Compound; System; Functional; Remark; Result
amorphous SiO2 with 4.1 OH per nm²; etch step (*O)3SiF + HF(g) + H2O(g) → (*O)2SiF2 + *OH + H2O(g) (HF breaking the Si-O back bond, with H2O as the proton's relay), at a site where one Si atom starts bonded to F at 1.58, O at 1.60, O at 1.61, O at 1.63 Å, 1.45 nm² cell; transition-state theory on ωB97M-V//r2SCAN+rVV10 with a CCSD(T) cluster correction; "r2SCAN+rVV10 missed its lab check on barriers; one patch of a glass that a learned potential made; one site of one small amorphous model; the reference surface relaxed to a lower form; the surface is metastable, as it has a lower form"; "log10 of the rate constant (s⁻¹) from the adsorbed state at 25 °C -5.6; log10 of the rate constant (s⁻¹) from the adsorbed state at 250 °C 1.5; log10 of the rate constant (s⁻¹) from the adsorbed state at 600 °C 5.3"
Si(111) capped by a monolayer of H, one on each topmost Si; etch step (*Si)3SiF + HF(g) + H2O(g) → (*Si)2SiF2 + *SiH + H2O(g) (HF breaking the Si-Si back bond, with H2O as the proton's relay), A = 1.15 nm² per surface cell; transition-state theory on RPBE//r2SCAN+rVV10; "r2SCAN+rVV10 missed its lab check on barriers; a lower path may exist; other bonds change too"; "log10 of the rate constant (s⁻¹) from the adsorbed state at 25 °C -25.0; log10 of the rate constant (s⁻¹) from the adsorbed state at 250 °C -9.6"